amorphous indium gallium zinc oxide with an atomic ratio of In:Ga:Zn = 5:1:3, O atom (neighbours Zn at 1.97 Å (which has 4 O), In at 2.18 Å (5 O), In at 2.20 Å (6 O), In at 2.25 Å (6 O)), no defects, quench #5; r2SCAN ΔSCF (remark: not checked against measurements; a learned potential made the glass); ΔBE(O 1s) relative to the O mean in the defect-free film: -0.19 eV
monoclinic zirconium dioxide (P21/c, monoclinic), Nb_Zr-Ga_Zr associate, charge +1, spin 1/2, about C1 symmetry, nucleus: O with 1 Ga at 1.91 Å and 2 Zr at 2.04 to 2.15 Å, 2.74 Å from the atom with the most spin; DD-PBE0 on HSE06 geometries (remark: a lower, rearranged state exists); isotropic ¹⁷O hyperfine constant A_iso: -4.01 MHz; anisotropic part b of the ¹⁷O hyperfine interaction (A∥ = a_iso + 2b): -4.52 MHz; ¹⁷O quadrupole coupling constant: -2.43 MHz; net spin within the atom's Voronoi cell: 0.024 electrons